Calculated properties

With PBEsol ΔSCF on r2SCAN+rVV10 geometries, we obtain for an F atom (bonded to Ga of the surface; F-surface Ga 1.75 Å) of reacted SF6 (split into F3S (on N), F (on N) and 2 × F (on Ga)) on pristine GaN(10-10) (θ = 1.01 nm⁻²) (remark: its lab check passed, but had no case like this; other products may be lower) a core-level F 1s binding energy (from the vacuum level of the adsorbate-free surface, calibrated to one measured line) of 688.58 eV.
Calculations on the etch step (*Si)3SiI + I(g) → (*Si)2SiI2 + *Si• (I• breaking the Si-Si back bond) on (111) surface of silicon with one H atop every top-layer Si atom (1.15 nm² slab cell) with HSE06-D3(BJ)//r2SCAN+rVV10 with a CCSD(T) cluster correction (remark: not checked against measurements; without the halogen atom's spin-orbit coupling) yield an adsorption energy before reaction (negative if bound) of -0.32 eV.
With HSE06 on r2SCAN geometries, we obtain for a Ga atom (bonded to 4 O; 3.06 Å from the defect) at interstitial H (charge -1; as a hydroxyl; nearest metals Zn at 2.2 Å, Zn at 2.5 Å, Ga at 2.5 Å, Ga at 2.7 Å and Ga at 2.7 Å) in amorphous Ga-Zn oxide (Ga:Zn = 2:1) (remark: such values missed their lab check; a learned potential made the glass; the structure isn't a minimum in HSE06; metals trap two of the electrons; includes a lasting rearrangement of the glass) a quadrupole coupling C_Q of ⁷¹Ga of 16.3 MHz.
With r²SCAN, we obtain for a Ta substitutional on Hf adjacent to a N substitutional on O in HfO2 (Pca2_1) (defect charge +1, O site with CN = 3, C1 point symmetry) a bond length N-Ta (at the defect) of 1.997 Å and a net spin moment of 1 μB.
With r2SCAN+rVV10, we obtain for bis(ethylcyclopentadienyl)ruthenium(II) on the clean Pd(111) surface (intact molecule, surface coverage 0.95 nm^-2) (remark: partly dissociated, with a bond stretched by over 18%) a shortest bond from adsorbate Ru to surface Pd of 2.50 Å, a shortest bond from adsorbate C to surface Pd of 2.07 Å, a largest change in Ru-C bond length on adsorption of 1.742 Å, a largest change in C-C bond length on adsorption of 0.049 Å and a largest change in C-H bond length on adsorption of 0.027 Å.
Calculations on an O atom (bonded to 2 Ga and 1 Zn at 1.80 to 2.15 Å) in non-crystalline Ga-Zn oxide of metal composition Ga:Zn = 5:1 (pristine, quenched model 6) with LAK on r2SCAN geometries (remark: such values missed their lab check; a learned potential made the glass) yield a quadrupole coupling C_Q of ¹⁷O of 5.43 MHz.
With r²SCAN, we obtain for C interstitial migration in AlMo3 (Pm-3n) (at the highest-energy saddle point for 3D diffusion, C coordinated by 3 Mo and 2 Al) a Bader charge of C of -1.76 e and a Bader volume of C of 11.1 Å³.
Calculations on Si grain-boundary diffusion in bcc Mo, Σ9 (114)/[1-10] symmetric tilt boundary with GGA-PBEsol (remark: the same calculation in r2SCAN missed its lab check; may depend on the cell's width) yield a migration barrier of the Si interstitial or interstitialcy (along [22-1]) of 3.04 eV.
Calculations on WC (P-6m2) (WC-type structure, in tension along [10-11], other stresses relaxed) with RPBE (remark: not checked against measurements) yield an engineering tensile strain at the peak stress of 12.5 %.
Calculations on H_i near the interfaces of Hf0.5Zr0.5O2 with a SiO2 interlayer on Si(001) (2.3 Å into the amorphous Hf0.5Zr0.5O2 from interface 2, the first interface of SiO2 with Hf0.5Zr0.5O2, bonded to 1 O at charge +1, bonded to 2 Hf at charge -1, Fermi level at the VBM of Si, against H2 molecules) with HSE (remark: one site in one model; includes a wider rearrangement of the stack; not converged with the cell's size; not checked against measurements) yield a formation energy (charge +1) of -1.15 eV.
With binary-encounter-Bethe (BEB) theory on G0W0 levels//ωB97X-D3(BJ), we obtain for gaseous InMe3(PMe3) (name: trimethyl(trimethylphosphine)indium) (remark: not checked against measurements) an electron energy at the peak of the ionization cross section of 70 eV.
With r²SCAN, we obtain for an O atom (bonded to 1 In and 3 Zn; 3.01 Å from the defect) at an O vacancy holding two H (charge +2; as one H on metal and a hydroxyl; the missing O was bonded to 2 In and 2 Zn; nearest metals Zn at 1.9 Å, Zn at 1.9 Å, In at 2.6 Å, In at 2.9 Å and Zn at 3.3 Å) in amorphous In-Zn oxide (In:Zn = 1:5) (remark: not checked against measurements; a learned potential made the glass; without the cell's charged background, about 0.2 eV higher per unit of positive charge; with the core hole its sign may differ) an initial-state O 1s binding-energy shift (relative to its element's mean in the defect-free film) of 0.39 eV and an initial-state O 1s binding-energy shift (relative to the same atom without the defect) of -0.18 eV.
With harmonic transition-state theory on rev-vdW-DF2, we obtain for the reaction AlH3(N(CH3)3)* → AlH2(N(CH3)3)* + H* on Ir(111) precovered with 2.5 Me-amd per nm² (1.61 nm² cell, Me-amd: N,N'-dimethylacetamidinate) (remark: this method missed its lab check on clean surfaces' barriers; it may split as it lands; may be too fast, as any rise to the separated fragments isn't counted) a log10 of the forward rate constant in s⁻¹ (200 °C) of 10.6, a log10 of the forward rate constant in s⁻¹ (300 °C) of 11.1 and a log10 of the forward rate constant in s⁻¹ (400 °C) of 11.5.
Calculations on the aqueous cleavage of the Si-B bond of SiH2(OH)-BH3⁻ (a cluster model of boron-doped silicon) by water (helped by H3PO4) (3 further explicit waters, etchant at 1 mol/L, direct path with no adduct) with ωB97M-V/SMD//B3LYP-D4 (remark: this method missed its lab check) yield an electronic energy of the reactant complex relative to the separated reactants of -42.0 kJ/mol, an electronic energy of the first transition state relative to the separated reactants (H transfer) of 21.9 kJ/mol, an electronic energy of the intermediate relative to the separated reactants (with the bond whole) of -49.4 kJ/mol, an electronic energy of the second transition state relative to the separated reactants (Si-O forms and Si-B breaks) of -38.2 kJ/mol and an electronic energy of the product complex relative to the separated reactants of -125.6 kJ/mol.
Calculations on a Mg substitutional on Al adjacent to a F substitutional on O in α-Al2O3 (R-3c) (charge -1, spin 1/2, about C1 symmetry, nucleus: F with 1 Al at 1.73 Å and 1 Mg at 1.94 Å, part of the defect, 2.62 Å from the atom with the most spin) with HSE (remark: this charge is never the stable one; in a test radical the isotropic part was over 25% off the all-electron value) yield a principal ¹⁹F hyperfine value (smallest in size) of 1578 MHz, a principal ¹⁹F hyperfine value (middle in size) of 1587 MHz, a principal ¹⁹F hyperfine value (largest in size) of 2003 MHz and a core-polarization part of the isotropic ¹⁹F hyperfine coupling of -59.8 MHz.
With rev-vdW-DF2, we obtain for atomic H adsorbed on Ru(10-15) precovered with 1.8 dmbd per nm² (1.69 nm² cell, dmbd: 2,3-dimethylbutadiene) (remark: this method missed its lab check on clean surfaces; the clean surface's cell may differ in width) a change in adsorption energy from the clean surface (positive if weaker) of -0.01 eV.